DFT results

When a neutral vacant Cd site (Va_Cd) (next to 1 Se and 3 Te) in Cd4HgSeTe4 in Cm (30-atom cell, μi = μi(pure element)) is calculated with hybrid DFT (HSE06) (remark: doubtful: it includes the strain energy of another functional's geometry), the E_f is 3.50 eV.
When the Sc2InN3(001) surface in P4/nmm (13.6-Å-thick slab) is calculated with vdW-DF2, the computed bandgap is 0.23 eV.
When a 2D form of ZrW2O8 (zirconium tungstate) is calculated with r2SCAN+rVV10, the E_vac − E_CBM is 5.19 eV.
When a neutral vacant Ge site (Va_Ge) (next to 1 Ge and 3 Sn) in SnGe in Cm (36 atoms/cell) is calculated with DFT-PBEsol, the DOS near EF (about ±0.4 eV) is 0.268 states/eV per atom.